Crystal	Symmetry	System	Functional	Average volume per atom [A^3/atom]
monoclinic Ga2AlAsTe3	Cm	-	GGA-PBEsol	28.0
monoclinic BaSr2CaTe4	P2/m	(100) biaxial strain, ε = -0.5%	GGA-PBEsol	36.2
tetragonal CoPtSi4	P4/mmm	-	GGA-PBEsol	14.1
rhombohedral LuRhF6	R-3	-	HSE	16.0
rhombohedral SiGe7	R3	-	PET-OMat-S (machine-learned potential)	21.3
rhombohedral GeBiTe3	R-3	-	r2SCAN+D3(BJ)-ATM	34.2
tetragonal Na2RbPS4	I-42m	-	PET-OMat-S (machine-learned potential)	26.7
orthorhombic CClF3	Cmc21	at a pressure of 4 GPa	r2SCAN+D3(BJ)-ATM	12.7
rhombohedral CsLuSSe	R3m	-	PET-OMAD-S (machine-learned potential)	28.4
monoclinic MgHg3SeTe3	Cm	-	MACE-MPA-0+D3(BJ) (machine-learned potential)	33.3
trigonal MgYAu2Cd2	P-3m1	(0001) biaxial strain, ε = +1.5%	r²SCAN	21.5
rhombohedral InGa3O6	R-3	-	AM05	11.3